First-principles data

Task: estimate the DFT-PBEsol result for rock-salt cesium fluoride(110) surface (Fm-3m, no. 225) (17.1 Å film).
Answer: average nearest-neighbour interatomic distance 2.884 Å, geometric slab thickness excluding atomic radii 14.70 Å and separation of the closest pair of atoms 2.823 Å